Ag on BAs(110) by r²SCAN with HSE06 band edges (remark: this method failed a lab check: a barrier's change between two contacts on one III–V crystal; this method failed a lab check: a barrier's change between two nitrides or other such compounds on Si or Ge) -> Schottky barrier Φn 1.42 eV, Schottky barrier Φp 0.341 eV
Li(100) deposited on cubic GaN(110) by r²SCAN+rVV10 with HSE06 band edges (remark: this method failed a lab check: a barrier's change between two metals on one substrate) -> Schottky barrier Φn 0.967 eV, Schottky barrier Φp 2.04 eV
Nb/ZnSe(110) Schottky junction by r²SCAN with HSE06 band edges (remark: this method failed a lab check: a barrier's change between two contacts on one III–V crystal; this method failed a lab check: a barrier's change between two nitrides or other such compounds on Si or Ge) -> Schottky barrier Φn 0.697 eV, Schottky barrier Φp 1.59 eV
Nb₃Pt(110) deposited on TiO₂(101) (I4₁/amd) by r²SCAN+rVV10 with HSE06 band edges (remark: this method failed a lab check: a barrier's change between two metals on one substrate) -> Schottky barrier Φn 0.158 eV, Schottky barrier Φp 3.43 eV
ScPt₃(100) deposited on LiF(100), coincidence cell 2 by r²SCAN+rVV10 with HSE06 band edges (remark: this method failed a lab check: a barrier's change between two metals on one substrate) -> Schottky barrier Φn 5.09 eV, Schottky barrier Φp 6.76 eV
Pd(100) deposited on BaZrN₂(001) by r²SCAN+rVV10 with HSE06 band edges (remark: this method failed a lab check: a barrier's change between two metals on one substrate) -> Schottky barrier Φn 0.844 eV, Schottky barrier Φp 1.14 eV
IrGe(011) deposited on trigonal SiO₂(10-10) by r²SCAN+rVV10 with HSE06 band edges (remark: this method failed a lab check: a barrier's change between two metals on one substrate) -> Schottky barrier Φn 4.39 eV, Schottky barrier Φp 3.47 eV
Cu(110) deposited on AgAlTe₂(110) by r²SCAN+rVV10 with HSE06 band edges (remark: this method failed a lab check: a barrier's change between two metals on one substrate) -> Schottky barrier Φn 0.942 eV, Schottky barrier Φp 1.02 eV
Pd(001) coating on bixbyite-structured Sc₂O₃(110) by r²SCAN+rVV10 with HSE06 band edges -> Schottky barrier Φn 3.01 eV
Ru₇B₃(0001) deposited on ThSe₂(001) by r²SCAN+rVV10 with HSE06 band edges (remark: this method failed a lab check: a barrier's change between two metals on one substrate) -> Schottky barrier Φn 0.0532 eV, Schottky barrier Φp 0.998 eV
W/BeTe(001) Schottky junction by r²SCAN with HSE06 band edges (remark: this method failed a lab check: a barrier's change between two contacts on one III–V crystal; this method failed a lab check: a barrier's change between two nitrides or other such compounds on Si or Ge) -> Schottky barrier Φn 2.29 eV, Schottky barrier Φp 0.122 eV
Cmce Ga(111) on P63/mmc AgAlO2(10-10) by r²SCAN+rVV10 with HSE06 band edges (remark: this method failed a lab check: a barrier's change between two metals on one substrate) -> Schottky barrier Φn 0.643 eV, Schottky barrier Φp 2.23 eV